Simulation summary

orthorhombic Y3GaC3 (space group Pmma, no. 51) was studied in r²SCAN, where its Im ε_inter at ħω = 3 eV equals 8.9 and its Im ε_inter at ħω = 5 eV equals 6.5.
Within r²SCAN, tetragonal CaCu5In (space group I-4m2, no. 119) is found to have an Im ε_inter at ħω = 3 eV of 8.4 and an Im ε_inter at ħω = 5 eV of 5.2.
cubic ZrPtAuIn (space group F-43m, no. 216) was studied in r²SCAN, where its Im ε_inter at ħω = 0.5 eV equals 23, its Im ε_inter at ħω = 0.75 eV equals 33, its Im ε_inter at ħω = 1 eV equals 32, its Im ε_inter at ħω = 1.25 eV equals 25, its Im ε_inter at ħω = 1.5 eV equals 28 and its Im ε_inter at ħω = 2 eV equals 15.
Within r²SCAN, Ta2MoSi2 (space group P4/mbm) is found to have an Im ε_inter at ħω = 0.5 eV of 73, an Im ε_inter at ħω = 0.75 eV of 83, an Im ε_inter at ħω = 1 eV of 45, an Im ε_inter at ħω = 1.25 eV of 38, an Im ε_inter at ħω = 1.5 eV of 27 and an Im ε_inter at ħω = 2 eV of 19.